Calculations on Mg2FeAsO6 (space group R3, No. 146) (temp. 600 K) with r²SCAN+U yield a frequency below which heat is carried (50%) of 97 cm-1 and a frequency below which heat is carried (90%) of 203 cm-1.
Calculations on LiLuF4 (space group I41/a) (at 300 K) with DFT (r2SCAN) yield a frequency below which heat is carried (50%) of 46 cm-1 and a frequency below which heat is carried (90%) of 176 cm-1.